{"formula": "BaSrTiSnO6", "sg": "F-43m, No. 216", "xc": "r2SCAN", "density [g/cm³]": 6.185, "mean distance to the nearest neighbour [Å]": 2.154, "lattice constant a [Å]": 8.060, "mean distance from Ba to its 12 nearest neighbours [Å]": 2.850, "mean distance from Sr to its 12 nearest neighbours [Å]": 2.850}